Formula; Space group; Method; Calculated lowest direct energy gap with spin–orbit effects [eV]
monoclinic Sr3GaSb3; P2_1/c; r²SCAN+rVV10; 0.47
trigonal ScInSnI6; P312; r²SCAN+rVV10; 1.75
KSrPTe4; P21/m; r²SCAN+rVV10; 0.66
rhombohedral CaLa2SnO6; R-3; r²SCAN; 5.07
tetragonal Ba2Ag2TeSF2; P4mm; r²SCAN; 1.64
orthorhombic CsKPtP2; Cmcm; r²SCAN+rVV10; 0.95
orthorhombic Ca2PtH4; Pmmn; r²SCAN; 1.30
monoclinic Rb2Zn2SnTe4; C2/m; r²SCAN+rVV10; 0.98
orthorhombic Sr2BiAlSe5; Cmc2_1; r²SCAN+rVV10; 1.70
K3Ac2ScS6; C2/m; r²SCAN+rVV10; 2.85
rhombohedral RaPb2(CO3)2F2; R-3m; r²SCAN+rVV10; 4.29
Tl3Br2Cl; Immm; r²SCAN+rVV10; 2.12
trigonal Ac6MgGe2S14; P3; r²SCAN+rVV10; 2.64
Ca2PbSnTe4; I4/mmm; r²SCAN+rVV10; 0.05
monoclinic Cs6Au2I3Br; C2/m; r²SCAN+rVV10; 3.54
Mg4SnGe; R-3m; r²SCAN; 0.54
orthorhombic Cs2NaTaSe4; Fddd; r²SCAN+rVV10; 2.56
orthorhombic Na2BiAcF8; Pmmm; r²SCAN; 4.93
GaTeS3; P21/c; r²SCAN+rVV10; 0.33
monoclinic Ca4SbAsBr2; P2/m; r²SCAN+rVV10; 1.21
cubic Rb2TlRhBr6; Fm-3m; r²SCAN+rVV10; 1.33
monoclinic Pb2Zr3Se8; C2/m; r²SCAN+rVV10; 1.14
trigonal Rb3Bi2Cl9; P321; r²SCAN+rVV10; 2.52
rhombohedral Na2InAcI6; R3; r²SCAN+rVV10; 3.20